Q: What does r2SCAN give for CeMg₈Ni in P4/m?
A: The net magnetization is 0.18 μB/atom.